Computed values

cadmium mercury zinc sulfide (CdHg2ZnS4) (space group C2, #5) by SevenNet-0 (machine-learned potential) => atomic volume 25.1 Å³/atom